Simulation summary

crystal; space group; case; functional; remark; result
NbHfSeSTe2; #1; -; vdW-DF3-opt1; doubtful: the average over energy may be far from the value at the Fermi level itself, and can even change the other way; density of states N(E) averaged over approximately EF ± 0.4 eV 0.497 states/eV per atom
NiPdScSi3; #12; platinum replacing palladium, site fraction 1/8; MS-PBEl; -; density of states N(E) averaged over approximately EF ± 0.4 eV 0.356 states/eV per atom
YZrSb; I4/mmm; -; BEEF-vdW; -; density of states N(E) averaged over approximately EF ± 0.4 eV 0.957 states/eV per atom
Ni6PdPt; #123; -; optPBE-vdW; -; "density of states N(E) averaged over approximately EF ± 0.4 eV 1.524 states/eV per atom; spin polarisation of the electronic states near the Fermi level -54.34 %; largest local spin magnetic moment μ_spin 0.699 μB"
AlB2-type MoB2; -; lutetium replacing molybdenum, 12.5% Lu substitution; DFT-r2SCAN; -; density of states N(E) averaged over approximately EF ± 0.4 eV 0.421 states/eV per atom
Ti4HfSe8Te2; #164; -; rVV10; -; density of states N(E) averaged over approximately EF ± 0.4 eV 0.473 states/eV per atom
Cu6YGe2; #123; neutral hydrogen interstitial, 36-atom simulation cell; DFT-r2SCAN; -; density of states N(E) averaged over approximately EF ± 0.4 eV 0.287 states/eV per atom
Nb9Pd25Ge2; C2; far pair; HISS; -; density of states N(E) averaged over approximately EF ± 0.4 eV 0.434 states/eV per atom
Ti2Rh2Ni2GaAl; P-4m2; neutral Al-on-Ga antisite, 32-atom cell; DFT-HSE06; -; density of states N(E) averaged over approximately EF ± 0.4 eV 0.603 states/eV per atom
Pd25Ta9Si2; #5; distant dopant pair; DFT-PBEsol; -; "density of states N(E) averaged over approximately EF ± 0.4 eV 0.507 states/eV per atom; pair interaction energy (negative = attractive) 0.908 eV"
Al3Sc9O2; #164; cobalt replacing aluminum (site 1 of 2), 16.7% Co substitution; DFT-r2SCAN; -; "density of states N(E) averaged over approximately EF ± 0.4 eV 0.706 states/eV per atom; spin polarisation of the electronic states near the Fermi level 19.28 %; net spin magnetic moment per cell 4.168 μB; largest local spin magnetic moment μ_spin 1.948 μB"
AlPtCa; #129; -; DFT-r2SCAN; -; density of states N(E) averaged over approximately EF ± 0.4 eV 0.488 states/eV per atom
NiCo7; #71; -; DFT-r2SCAN; -; "density of states N(E) averaged over approximately EF ± 0.4 eV 0.867 states/eV per atom; spin polarisation of the electronic states near the Fermi level -69.90 %; largest local spin magnetic moment μ_spin 1.952 μB"
Pb4Th5; #193; -; DFT-r2SCAN; -; density of states N(E) averaged over approximately EF ± 0.4 eV 0.780 states/eV per atom
WSi5C6; #25; neutral tungsten-site vacancy, 48-atom simulation cell; GFN1-xTB (tight binding); -; density of states N(E) averaged over approximately EF ± 0.4 eV 0.196 states/eV per atom
Bi2Pd4Sr3Sb2; #164; neutral palladium-site vacancy (8-fold site), 44-atom simulation cell; DFT-r2SCAN; -; density of states N(E) averaged over approximately EF ± 0.4 eV 0.385 states/eV per atom
Rh2Te; #157; neutral tellurium-site vacancy (site 2 of 2), 27-atom simulation cell; DFT-r2SCAN; -; density of states N(E) averaged over approximately EF ± 0.4 eV 0.795 states/eV per atom
MnRuNiAl; F-43m; -; rMS-RPBEl; -; "density of states N(E) averaged over approximately EF ± 0.4 eV 0.596 states/eV per atom; spin polarisation of the electronic states near the Fermi level 81.08 %; largest local spin magnetic moment μ_spin 3.318 μB"
CaZnSi; P63/mmc; -; DFT-HSE06; doubtful: the average over energy may be far from the value at the Fermi level itself, and can even change the other way; density of states N(E) averaged over approximately EF ± 0.4 eV 0.193 states/eV per atom
Pd2TiHf3; #99; neutral palladium-site vacancy (13-fold site), 24-atom simulation cell; DFT-HSE06; -; density of states N(E) averaged over approximately EF ± 0.4 eV 0.632 states/eV per atom
Cu2Pt2Y; #139; neutral copper interstitial, 25-atom simulation cell; r²SCAN+SOC; -; density of states N(E) averaged over approximately EF ± 0.4 eV 0.368 states/eV per atom
Zn2Ni6Ge; #189; neutral antisite germanium on the nickel sublattice (12-fold site), 27-atom simulation cell; DFT (LDA); -; density of states N(E) averaged over approximately EF ± 0.4 eV 0.790 states/eV per atom
Al3Pd; #62; neutral aluminum-site vacancy (site 2 of 2), 32-atom simulation cell; DFT-PBEsol; -; density of states N(E) averaged over approximately EF ± 0.4 eV 0.318 states/eV per atom
Cu4SnSiTe6; Cm; -; DFT-HSE06; -; density of states N(E) averaged over approximately EF ± 0.4 eV 0.067 states/eV per atom